Simulation summary

fluorinated rutile SnO2 (110) facet with 9.3 × 10¹⁴ F atoms/cm², top Sn atom (originally bonded to 5 O and 1 F) carrying 2 OiPr (the surface has 2 F fewer), 1.29 nm² cell; r2SCAN+rVV10 (remark: a state may be metastable; sensitive to the slab's thickness); QTAIM charge of the Sn atom: 2.57 e; summed ligand Bader charge: -1.05 e; outward relaxation of the Sn atom: 1.14 Å; shortest Sn–surface bond length: 2.11 Å; number of bonds still linking the Sn atom to the surface: 3